First-principles data

Formula; Symmetry; Case; Theory; Remark; Result
4H-SiC; -; In replacing C (InC), 4H polytype, hexagonal carbon site, q = +2, 3 unpaired spins, without phonon-carrier scattering, defect density 1e20 cm⁻³, orientation-averaged; PBEsol (partly with r2SCAN force constants) + T-matrix and Boltzmann transport; "the same calculation in r2SCAN missed its lab check on dopants that give free carriers; the defect's scattering is probably a little low; leaves out scattering by the defect's spin or reorientation; from a small supercell, whose images affect the defect strongly"; κ_lat at 300 K with the defect modeled as a pure force-constant perturbation 196 W/(m K)
BN; F-43m; interstitial O, charge +1, 1 unpaired electron, no free-carrier scattering, 1e20 defects/cm³; HSE06 (partly with r2SCAN force constants) + T-matrix and Boltzmann transport; "the same calculation in r2SCAN missed its lab check on dopants that give free carriers; the defect's scattering is probably a little low; leaves out scattering by the defect's spin or reorientation; from a small supercell, whose images affect the defect strongly"; "kL (T = 300 K, boundary scattering length 20 nm) 57.7 W/(m K); kL (T = 300 K, boundary scattering length 100 nm) 143 W/(m K); kL (T = 300 K, boundary scattering length 1000 nm) 282 W/(m K)"
alpha-Al2O3; R-3c; Be replacing Al (BeAl), orientationally averaged, 1×10²⁰ cm⁻³ defects in the +3 charge state, Be displaced from the lattice site on relaxation, without phonon–carrier scattering; PBEsol (partly with r2SCAN force constants) + T-matrix and Boltzmann transport; the same calculation in r2SCAN missed its lab check on dopants that give free carriers; lattice thermal conductivity κL at 300 K in the mass-only approximation for defect scattering 35.5 W/(m K)
C; Fd-3m; Mo on a lattice site (MoC), neutral defect with 2 unpaired electrons, concentration 1 × 10²⁰ cm⁻³; r2SCAN + T-matrix and Boltzmann transport; "this method missed its lab check; leaves out scattering by the defect's spin or reorientation"; "lattice thermal conductivity κL at 300 K in the mass-only approximation for defect scattering 553 W/(m K); κ_lat at 300 K with the defect modeled as a pure force-constant perturbation 690 W/(m K)"
β-Si3N4; P63/m; Mg on Si's site, neutral, 2 unpaired electrons, 1e20 defects/cm³, averaged over directions; r2SCAN + T-matrix and Boltzmann transport; "this method missed its lab check; leaves out scattering by the defect's spin or reorientation; this method makes the pure crystal's conductivity far too high; the force constants are rough; sensitive to a small gap between the defect's levels"; "lattice thermal conductivity κL at 300 K in the mass-only approximation for defect scattering 203 W/(m K); κ_lat at 300 K with the defect modeled as a pure force-constant perturbation 74.9 W/(m K)"
hexagonal GaN; -; Er replacing Ga (ErGa), direction-averaged value for charge-neutral defects; HSE06 (partly with r2SCAN force constants) + T-matrix and Boltzmann transport; "the same calculation in r2SCAN missed its lab check; from a small supercell, whose images affect the defect strongly"; "lattice thermal conductivity at 300 K for a defect concentration of 1 × 10¹⁷ cm⁻³ 237 W/(m K); lattice component of the thermal conductivity at 300 K with 1 × 10¹⁸ defects per cm³ 229 W/(m K); phonon thermal conductivity at 300 K and a defect density of 1 × 10¹⁹ cm⁻³ 188 W/(m K); lattice heat conductivity for 1 × 10²⁰ defects per cubic centimetre at 300 K 100 W/(m K); lattice thermal conductivity κL (300 K, 1e21 defects/cm³) 32.8 W/(m K)"
monoclinic Ga2O3; -; Au replacing Ga (AuGa), octahedrally coordinated Ga site, q = +2, without phonon-carrier scattering, orientation-averaged; HSE06 (partly with r2SCAN force constants) + T-matrix and Boltzmann transport; "the same calculation in r2SCAN missed its lab check on dopants that give free carriers; the defect's scattering is probably a little low"; "lattice thermal conductivity at 300 K for a defect concentration of 1 × 10¹⁷ cm⁻³ 16.2 W/(m K); lattice component of the thermal conductivity at 300 K with 1 × 10¹⁸ defects per cm³ 16.2 W/(m K); phonon thermal conductivity at 300 K and a defect density of 1 × 10¹⁹ cm⁻³ 16.0 W/(m K); lattice heat conductivity for 1 × 10²⁰ defects per cubic centimetre at 300 K 14.0 W/(m K); lattice thermal conductivity κL (300 K, 1e21 defects/cm³) 8.09 W/(m K)"
zincblende GaAs; F-43m; Pb replacing Ga (PbGa), 1×10²⁰ cm⁻³ of defects in the +1 charge state, neglecting phonon-carrier scattering; r2SCAN + T-matrix and Boltzmann transport; "this method missed its lab check on dopants that give free carriers; the defect's scattering is probably a little low"; κ_lat at 300 K with the defect modeled as a pure force-constant perturbation 36.8 W/(m K)
ZnInGaO4; R3m; Cr on Zn's site, ordered model, charge +2, 2 unpaired electrons, no free-carrier scattering, averaged over directions; r2SCAN + T-matrix and Boltzmann transport; "this method missed its lab check on dopants that give free carriers; the defect's scattering is probably a little low; leaves out scattering by the defect's spin or reorientation; the real, disordered material conducts heat much less well"; "lattice thermal conductivity at 300 K for a defect concentration of 1 × 10¹⁷ cm⁻³ 24.8 W/(m K); lattice component of the thermal conductivity at 300 K with 1 × 10¹⁸ defects per cm³ 24.7 W/(m K); phonon thermal conductivity at 300 K and a defect density of 1 × 10¹⁹ cm⁻³ 24.2 W/(m K); lattice heat conductivity for 1 × 10²⁰ defects per cubic centimetre at 300 K 21.0 W/(m K); lattice thermal conductivity κL (300 K, 1e21 defects/cm³) 13.1 W/(m K)"
cubic GaP; -; W replacing Ga (WGa), charge state +1, 2 unpaired electrons, free-carrier scattering neglected, defect concentration 1 × 10²⁰ cm⁻³; PBEsol (partly with r2SCAN force constants) + T-matrix and Boltzmann transport; "the same calculation in r2SCAN missed its lab check on dopants that give free carriers; the defect's scattering is probably a little low; leaves out scattering by the defect's spin or reorientation; from a small supercell, whose images affect the defect strongly"; "kL (T = 300 K, boundary scattering length 20 nm) 5.90 W/(m K); kL (T = 300 K, boundary scattering length 100 nm) 11.5 W/(m K); kL (T = 300 K, boundary scattering length 1000 nm) 20.1 W/(m K)"
wurtzite AlN; P63mc; Hf on Al's site, charge +1, no free-carrier scattering, 1e20 defects/cm³, averaged over directions; HSE06 (partly with r2SCAN force constants) + T-matrix and Boltzmann transport; "the same calculation in r2SCAN missed its lab check on dopants that give free carriers; the defect's scattering is probably a little low"; κ_lat at 300 K with the defect modeled as a pure force-constant perturbation 227 W/(m K)
B1 MgO; -; -; r2SCAN + Boltzmann transport (3- and 4-phonon scattering); not checked against measurements; κph at 300 K for monoisotopic material 61.0 W/(m K)
zincblende Ge0.5Si0.5; -; Br replacing Ge (BrGe), ordered model, q = +1, n_def = 1×10²⁰ cm⁻³, without phonon-carrier scattering; HSE06 (partly with r2SCAN force constants) + T-matrix and Boltzmann transport; "the same calculation in r2SCAN missed its lab check on dopants that give free carriers; rough, as its electronic state depends on the k-points; the real, disordered material conducts heat much less well; rough, as an atom is too loosely held to be harmonic"; "lattice thermal conductivity κL at 300 K in the mass-only approximation for defect scattering 130 W/(m K); κ_lat at 300 K with the defect modeled as a pure force-constant perturbation 36.5 W/(m K)"
cubic BAs; -; interstitial Si atom (Si_i), 1×10²⁰ cm⁻³ of defects in the +2 charge state, neglecting phonon-carrier scattering; PBEsol (partly with r2SCAN force constants) + T-matrix and Boltzmann transport; "the same calculation in r2SCAN missed its lab check on dopants that give free carriers; from a small supercell, whose images affect the defect strongly"; "kL (T = 300 K, boundary scattering length 20 nm) 15.2 W/(m K); kL (T = 300 K, boundary scattering length 100 nm) 34.0 W/(m K); kL (T = 300 K, boundary scattering length 1000 nm) 66.0 W/(m K)"
zinc-blende AlAs; F-43m; Co on Al's site, charge -1, 3 unpaired electrons, no free-carrier scattering, 1e20 defects/cm³; HSE06 (partly with r2SCAN force constants) + T-matrix and Boltzmann transport; "the same calculation in r2SCAN missed its lab check on dopants that give free carriers; leaves out scattering by the defect's spin or reorientation"; lattice thermal conductivity κL at 300 K in the mass-only approximation for defect scattering 73.0 W/(m K)
diamond cubic Si; Fd-3m; Zn on a lattice site (ZnSi), charge state -2, free-carrier scattering neglected; r2SCAN + T-matrix and Boltzmann transport; this method missed its lab check on dopants that give free carriers; "lattice thermal conductivity at 300 K for a defect concentration of 1 × 10¹⁷ cm⁻³ 164 W/(m K); lattice component of the thermal conductivity at 300 K with 1 × 10¹⁸ defects per cm³ 161 W/(m K); phonon thermal conductivity at 300 K and a defect density of 1 × 10¹⁹ cm⁻³ 141 W/(m K); lattice heat conductivity for 1 × 10²⁰ defects per cubic centimetre at 300 K 89.3 W/(m K); lattice thermal conductivity κL (300 K, 1e21 defects/cm³) 37.7 W/(m K)"